We ran r2SCAN+rVV10 on cubic HfO2(111) on a tetragonal MgF2(100) substrate and found that its work of separation is 1.32 J m-2, its shortest nearest-neighbour distance across the interface is 1.98 angstrom and its interfacial dipole shift is -0.69 eV. We ran r2SCAN+rVV10 on hexagonal VB2(10-12) on a triclinic In4Sn3O12(001) substrate (remark: this method failed a lab check: work of separation) and found that its work of separation is 2.73 J m-2. When the Zr(10-10)/1L ZrSe3 contact is calculated with r2SCAN+rVV10 (remark: the sheet didn't stay whole), the unrelaxed work of separation W_sep is 5.634 J m-2, the interlayer distance is 1.505 angstrom, the contact work function is 3.779 eV and the sheet-induced vacuum level shift is 1.631 eV. We ran r2SCAN on the GaN/a-Mg0.5P0.5O1.07N0.46 interface (remark: a learned potential made the glass) and found that its insulator mass density ρ is 2.553 g/cm^3 and its electronic dielectric constant of the gate insulator is 2.607. When R-3m PtCoO2(0001) on P21/m V2O5(001) is calculated with r2SCAN+rVV10, the shortest nearest-neighbour distance across the interface is 1.92 angstrom and the interfacial dipole shift is -1.61 eV. When a largely disordered Zn3Cd gate on a-HfO2 is calculated with r2SCAN with HSE06 band edges (remark: a learned potential made the glass; doubtful), the p-type SBH is 3.93 eV. When the HfN(100)/1L PtTe2 contact is calculated with r2SCAN+rVV10 with HSE06 band edges (remark: the sheet didn't stay whole; this method failed a lab check: a barrier's change between two contacts, against spectra), the n-type SBH is 0.712 eV and the p-type SBH is -0.061 eV. When the MoSi2/Si(111) contact, with interfacial As is calculated with r2SCAN with HSE06 band edges (remark: this method failed its lab check), the n-type SBH is 0.53 eV and the p-type SBH is 0.59 eV. When P63/mmc Hf(10-10) on Pmc21 ScAlN2(010) [wurtzite (10-10)] is calculated with r2SCAN+rVV10 (remark: this method failed a lab check: work of separation), the work of separation is 3.83 J m-2. When the AuAl2/AlGaAs2(110) contact is calculated with r2SCAN, the areal energy density of the interface is 0.83 J m-2. We ran r2SCAN on a W3Mo gate on a-HfO2 (remark: a learned potential made the glass; this method failed a lab check: effective work function on HfO₂) and found that its effective work function is 3.823 eV. We ran r2SCAN with hybrid band edges on amorphous Zr0.7Ta0.3O2.15 on SiGe3 (remark: a learned potential made the glass; this method failed its lab check) and found that its electron injection barrier is 1.738 eV and its hole injection barrier is 3.062 eV. We ran r2SCAN with HSE06 band edges on the PtPb4/AlGaN2(10-10) contact (remark: this method failed its lab check) and found that its n-type SBH is 2.09 eV and its p-type SBH is 2.09 eV. We ran r2SCAN+rVV10 with HSE06 band edges on the cubic KI(110)/cubic In2O3(110) heterointerface and found that its VBO (KI relative to In2O3) is 0.57 eV and its CBO (KI relative to In2O3) is 2.68 eV. When Ge/Al0.5625Ga0.4375As on Ge(110) is calculated with HSE06+SOC (remark: this method failed a lab check: barrier for electrons), the CBO (Al0.5625Ga0.4375As relative to Ge) is 0.276 eV. We ran r2SCAN+rVV10 with HSE06 band edges on Pmn21 Cu2CdSiS4(110) on P63mc ZnO(10-10) and found that its VBO (Cu2CdSiS4 relative to ZnO) is 1.04 eV and its CBO (Cu2CdSiS4 relative to ZnO) is 0.88 eV.